DFT results

compound & symmetry & case & functional & remark & result \\
\hline
sinoite (disilicon dinitride oxide) & - & vanadium replacing Si, energetically preferred configuration in each charge state & HSE06 & the supercell may bias an open shell's anisotropy; not checked against measurements & lowest eigenvalue of the elastic dipole tensor in charge state -1, with the Fermi level at the VBM (positive for lattice expansion) 7.0 eV; P2 (principal elastic dipole components ordered P1 ≤ P2 ≤ P3, positive = expansive), q = -1, EF = E_VBM 11.3 eV; highest principal component of the elastic dipole tensor, P_max (charge state -1, Fermi level at the valence band maximum, positive for expansion of the host) 15.8 eV \\
4H-silicon carbide & - & Al_Si-F_C complex, energetically preferred configuration in each charge state & DD-r2SCAN & not checked against measurements & lowest eigenvalue of the elastic dipole tensor in charge state 0 (positive for lattice expansion) -2.3 eV; median of the three elastic dipole tensor eigenvalues for the defect with charge 0 (positive when the crystal tends to expand) 9.2 eV; maximum eigenvalue of the elastic dipole tensor Pij for q = 0 (positive = expansive) 24.0 eV \\
m-hafnia & - & S_O-V_O complex, energetically preferred configuration in each charge state & r2SCAN & not checked against measurements & lowest eigenvalue of the elastic dipole tensor in charge state 0 (positive for lattice expansion) -4.4 eV; median of the three elastic dipole tensor eigenvalues for the defect with charge 0 (positive when the crystal tends to expand) 4.1 eV; maximum eigenvalue of the elastic dipole tensor Pij for q = 0 (positive = expansive) 20.5 eV \\
α-quartz silicon dioxide & P3₂21 & Ga_Si-P_Si complex, energetically preferred configuration in each charge state & HSEsol & the supercell may bias an open shell's anisotropy; not checked against measurements & lowest eigenvalue of the elastic dipole tensor in charge state +1, with the Fermi level at the VBM (positive for lattice expansion) -6.4 eV; P2 (principal elastic dipole components ordered P1 ≤ P2 ≤ P3, positive = expansive), q = +1, EF = E_VBM 0.6 eV; highest principal component of the elastic dipole tensor, P_max (charge state +1, Fermi level at the valence band maximum, positive for expansion of the host) 4.8 eV \\
α-aluminum oxide & - & Pb_Al, energetically preferred configuration in each charge state & DD-r2SCAN & the supercell may bias an open shell's anisotropy; not checked against measurements & lowest eigenvalue of the elastic dipole tensor in charge state 0 (positive for lattice expansion) 18.6 eV; median of the three elastic dipole tensor eigenvalues for the defect with charge 0 (positive when the crystal tends to expand) 29.8 eV; maximum eigenvalue of the elastic dipole tensor Pij for q = 0 (positive = expansive) 29.8 eV \\
CuAu-I ordered In₀.₅Ga₀.₅As & P4̄m2 & S_As-Hᵢ complex, chemically ordered alloy, most stable configuration at every charge state & r2SCAN & the pair may not be bound; not checked against measurements & lowest eigenvalue of the elastic dipole tensor in charge state +2, with the Fermi level at the VBM (positive for lattice expansion) 1.4 eV; P2 (principal elastic dipole components ordered P1 ≤ P2 ≤ P3, positive = expansive), q = +2, EF = E_VBM 5.6 eV; highest principal component of the elastic dipole tensor, P_max (charge state +2, Fermi level at the valence band maximum, positive for expansion of the host) 10.7 eV \\
gallium(III) nitride (GaN) & - & Fe_Ga-Li_Ga complex, energetically preferred configuration in each charge state & HSE06 & not checked against measurements & lowest eigenvalue of the elastic dipole tensor in charge state -2, with the Fermi level at the VBM (positive for lattice expansion) 2.1 eV; P2 (principal elastic dipole components ordered P1 ≤ P2 ≤ P3, positive = expansive), q = -2, EF = E_VBM 2.6 eV; highest principal component of the elastic dipole tensor, P_max (charge state -2, Fermi level at the valence band maximum, positive for expansion of the host) 4.9 eV \\
rutile germania & - & Sb_Ge-V_Ge complex, energetically preferred configuration in each charge state & DD-r2SCAN & the supercell may bias an open shell's anisotropy; not checked against measurements & lowest eigenvalue of the elastic dipole tensor in charge state -2, with the Fermi level at the VBM (positive for lattice expansion) 11.2 eV; P2 (principal elastic dipole components ordered P1 ≤ P2 ≤ P3, positive = expansive), q = -2, EF = E_VBM 21.5 eV; highest principal component of the elastic dipole tensor, P_max (charge state -2, Fermi level at the valence band maximum, positive for expansion of the host) 22.7 eV \\
zinc(II) oxide (ZnO) & - & N_O-Znᵢ complex, energetically preferred configuration in each charge state & HSEsol & not checked against measurements & lowest eigenvalue of the elastic dipole tensor in charge state +1, with the Fermi level at the VBM (positive for lattice expansion) 10.3 eV; P2 (principal elastic dipole components ordered P1 ≤ P2 ≤ P3, positive = expansive), q = +1, EF = E_VBM 13.2 eV; highest principal component of the elastic dipole tensor, P_max (charge state +1, Fermi level at the valence band maximum, positive for expansion of the host) 14.5 eV \\
silicon (Si) & - & Se_Si-Oᵢ complex, energetically preferred configuration in each charge state & HSE06 & - & lowest eigenvalue of the elastic dipole tensor in charge state +1, with the Fermi level at the VBM (positive for lattice expansion) 5.4 eV; P2 (principal elastic dipole components ordered P1 ≤ P2 ≤ P3, positive = expansive), q = +1, EF = E_VBM 6.9 eV; highest principal component of the elastic dipole tensor, P_max (charge state +1, Fermi level at the valence band maximum, positive for expansion of the host) 17.9 eV \\
aluminum nitride (AlN) & - & Hf_Al-V_N complex, energetically preferred configuration in each charge state & DD-r2SCAN & not checked against measurements & lowest eigenvalue of the elastic dipole tensor in charge state +1, with the Fermi level at the VBM (positive for lattice expansion) 3.2 eV; P2 (principal elastic dipole components ordered P1 ≤ P2 ≤ P3, positive = expansive), q = +1, EF = E_VBM 8.7 eV; highest principal component of the elastic dipole tensor, P_max (charge state +1, Fermi level at the valence band maximum, positive for expansion of the host) 10.4 eV \\
monoclinic zirconium dioxide & - & Sr_Zr-Hᵢ complex, energetically preferred configuration in each charge state & r2SCAN & not checked against measurements & lowest eigenvalue of the elastic dipole tensor in charge state -1, with the Fermi level at the VBM (positive for lattice expansion) 15.5 eV; P2 (principal elastic dipole components ordered P1 ≤ P2 ≤ P3, positive = expansive), q = -1, EF = E_VBM 20.4 eV; highest principal component of the elastic dipole tensor, P_max (charge state -1, Fermi level at the valence band maximum, positive for expansion of the host) 25.1 eV \\
bixbyite indium(III) oxide & Ia3̄ & N_O-Sn_In complex, energetically preferred configuration in each charge state & r2SCAN & not checked against measurements & lowest eigenvalue of the elastic dipole tensor in charge state 0 (positive for lattice expansion) -0.7 eV; median of the three elastic dipole tensor eigenvalues for the defect with charge 0 (positive when the crystal tends to expand) -0.4 eV; maximum eigenvalue of the elastic dipole tensor Pij for q = 0 (positive = expansive) 0.6 eV \\
beta-Si3N4 & P63/m & P on Si's site next to Ti on Si's site, in its lowest form at each charge & r2SCAN & the supercell may bias an open shell's anisotropy; not checked against measurements & lowest eigenvalue of the elastic dipole tensor in charge state 0 (positive for lattice expansion) 3.3 eV; median of the three elastic dipole tensor eigenvalues for the defect with charge 0 (positive when the crystal tends to expand) 9.5 eV; maximum eigenvalue of the elastic dipole tensor Pij for q = 0 (positive = expansive) 16.0 eV \\
cubic yttria & Ia3̄ & Inᵢ, at the global minimum of its migration energy profile & PBEsol & not checked against measurements & lowest eigenvalue of the elastic dipole tensor in charge state +3, with the Fermi level at the VBM (positive for lattice expansion) 10.3 eV; P2 (principal elastic dipole components ordered P1 ≤ P2 ≤ P3, positive = expansive), q = +3, EF = E_VBM 10.3 eV; highest principal component of the elastic dipole tensor, P_max (charge state +3, Fermi level at the valence band maximum, positive for expansion of the host) 12.4 eV \\
ordered Hf₀.₅Zr₀.₅O₂ & Pc & F_O-Y_Zr complex, chemically ordered alloy, most stable configuration at every charge state & DD-r2SCAN & not checked against measurements & lowest eigenvalue of the elastic dipole tensor in charge state -2, with the Fermi level at the VBM (positive for lattice expansion) 6.5 eV; P2 (principal elastic dipole components ordered P1 ≤ P2 ≤ P3, positive = expansive), q = -2, EF = E_VBM 14.8 eV; highest principal component of the elastic dipole tensor, P_max (charge state -2, Fermi level at the valence band maximum, positive for expansion of the host) 22.9 eV \\
HfSiO4 & I41/amd & Al on Si's site next to Ti on Hf's site, in its lowest form at each charge & HSEsol & not checked against measurements & lowest eigenvalue of the elastic dipole tensor in charge state -1, with the Fermi level at the VBM (positive for lattice expansion) -5.4 eV; P2 (principal elastic dipole components ordered P1 ≤ P2 ≤ P3, positive = expansive), q = -1, EF = E_VBM -4.8 eV; highest principal component of the elastic dipole tensor, P_max (charge state -1, Fermi level at the valence band maximum, positive for expansion of the host) 4.8 eV \\
beta-gallium(III) oxide & C2/m & Ca_Ga-Hf_Ga complex, energetically preferred configuration in each charge state & r2SCAN & not checked against measurements & lowest eigenvalue of the elastic dipole tensor in charge state 0 (positive for lattice expansion) 20.7 eV; median of the three elastic dipole tensor eigenvalues for the defect with charge 0 (positive when the crystal tends to expand) 22.8 eV; maximum eigenvalue of the elastic dipole tensor Pij for q = 0 (positive = expansive) 25.7 eV \\
zinc-blende GaP & F-43m & Mg on Ga's site next to a vacancy of Ga, in its lowest form at each charge & r2SCAN & the pair may not be bound; not checked against measurements & lowest eigenvalue of the elastic dipole tensor in charge state -3, with the Fermi level at the VBM (positive for lattice expansion) -10.2 eV; P2 (principal elastic dipole components ordered P1 ≤ P2 ≤ P3, positive = expansive), q = -3, EF = E_VBM -0.1 eV; highest principal component of the elastic dipole tensor, P_max (charge state -3, Fermi level at the valence band maximum, positive for expansion of the host) 0.3 eV \\
nickel (Ni) & - & Mo_Ni-V_Ni complex, at the global minimum of its migration energy profile & PBEsol & a rival form or path lies close; the same calculation in RPBE missed its lab check & minimum principal component of the elastic dipole tensor (positive = expansive) 0.9 eV; intermediate principal elastic dipole component (sign convention: positive = expansive) 0.9 eV; largest eigenvalue of the defect force-dipole tensor (positive when the defect expands the lattice) 1.0 eV \\
indium(III) phosphide (InP) & - & Mg_In-V_P complex, energetically preferred configuration in each charge state & HSE06 & - & lowest eigenvalue of the elastic dipole tensor in charge state 0 (positive for lattice expansion) -9.9 eV; median of the three elastic dipole tensor eigenvalues for the defect with charge 0 (positive when the crystal tends to expand) -3.6 eV; maximum eigenvalue of the elastic dipole tensor Pij for q = 0 (positive = expansive) -2.3 eV \\